Simulation summary

MgLi₂PbS₄ in I-42m, #121; r2SCAN; bulk elastic modulus 39 GPa
LaYSbBi in R3m, #160; r2SCAN; bulk elastic modulus 57 GPa
MgZrN₂ in I4₁/amd, #141; PBEsol; bulk elastic modulus 198 GPa
AgGaSnSe₄ in Imma, #74; r2SCAN; bulk elastic modulus 63 GPa
Mn₂NiAl₃ in P4/mmm, #123; MACE-MPA-0 (machine-learned potential); bulk elastic modulus 138 GPa
YRh2Al2 in I4/mmm, on the lattice of YCo2Al2; MACE-MPA-0 (machine-learned potential); bulk elastic modulus 205 GPa
CsLuZnF₆ in P312, #149, on the lattice of CsScZnF6; PET-MAD-S 1.6+D3(BJ) (machine-learned potential); bulk elastic modulus 44 GPa
Mo₅Sb₄ in I4/m, #87; MACE-MPA-0 (machine-learned potential); bulk elastic modulus 112 GPa